Ba₃SrSi₂ [No. 26]
functional: r2SCAN meta-GGA
NN Ba–Si separation: 3.27 angstrom
NN Sr–Si separation: 3.27 angstrom

In₃(BF₄)F₂ [No. 63]
functional: r²SCAN+rVV10
hole eff. mass (c direction): 0.45 m_0
hole eff. mass (a direction): 1.7 m_0
hole effective mass along [010]: 4.5 m_0

GdIr₃B₂ [No. 191]
functional: r2SCAN meta-GGA
interband imaginary permittivity ε″ at 0.5 eV: 13
interband imaginary permittivity ε″ at 0.75 eV: 13
interband imaginary permittivity ε″ at 1 eV: 16
interband imaginary permittivity ε″ at 1.25 eV: 21
interband imaginary permittivity ε″ at 1.5 eV: 20
interband imaginary permittivity ε″ at 2 eV: 19

TaNiIr [C2/m]
functional: r2SCAN meta-GGA
interband imaginary permittivity ε″ at 3 eV: 23
interband imaginary permittivity ε″ at 5 eV: 14